r2SCAN predicts that Zr₃SiC₂ in P6₃/mmc, hexagonal has a r2SCAN square-wire resistivity ρ (w = 8 nm, T = 300 K) of 47.2 uOhm cm.

r²SCAN+rVV10 predicts that Tl₂In₂Te₃ in R-3m, rhombohedral (spin-paired calculation) has a mass per unit volume of 6.77 g cm⁻³, an E_coh of 2.86 eV atom⁻¹ and a DOS at the Fermi level of 0.049 per eV per atom.